Calculated properties

Na3AlBi2 (Ibam) by r2SCAN+rVV10 → shortest Al–Bi bond length 2.82 Å, shortest Na–Bi bond length 3.13 Å